Computed values

antipolar orthorhombic (Pbca) HfO2 with uncompensated vacancies on 1.56% of the O sites, clamped to the polar phase's (001) plane at +2% biaxial strain, in its own lowest orientation, Hf32O63 cell by DFT (LDA) (remark: not checked against measurements) => film energy relative to the polar orthorhombic phase (Pca2_1) film -26.5 meV per formula unit
β-Ga2O3 (C2/m) with Cl on 1.11% of the O sites (6.3×10²⁰ cm⁻³), periodic array of neutral dopants, site beside 3 Ga (1 of them tetrahedral), at the undoped r2SCAN lattice, no spin-orbit coupling by TASK on r²SCAN geometries (remark: the same calculation in HSE06 missed its lab check) => calculated host band gap change from the same number of free electrons alone (jellium countercharge, no dopant atoms) -0.024 eV, upward shift of the absorption onset energy (pristine host, same electron density, uniform neutralising background) 0.761 eV, electron optical mass in the jellium-doped pure host at equal carrier density 0.405 m0, intraband plasma frequency of the pure host at equal electron doping with a homogeneous neutralizing background 1.47 eV